Calculated properties

In2Ga2SeTe3 (space group Fmm2) / DFT-PBEsol / mean atomic volume: 27.6 Å^3/atom
C3Ge2Si (space group P3m1, #156) / r2SCAN+D3(BJ) / formation energy per atom: 0.21 eV/atom
IrAgCuAl9 (space group P4mm), +2.25% biaxial strain in the (001) plane, other dimensions held / MACE-MPA-0 (machine-learned potential) / energy difference ΔE with respect to the unstrained lattice: 10.15 meV/atom / mean biaxial stress (tension positive): 4.454 GPa
ordered Sn0.5Si1.5GeC (space group Pmm2, #25), (001)-plane biaxial strain: +1.6% / MACE-MPA-0 (machine-learned potential) (remark: doubtful: it relaxed to a cell whose proportions differ from the given one's by over 8%) / energy difference ΔE with respect to the unstrained lattice: 2.799 meV/atom / mean biaxial stress (tension positive): 1.694 GPa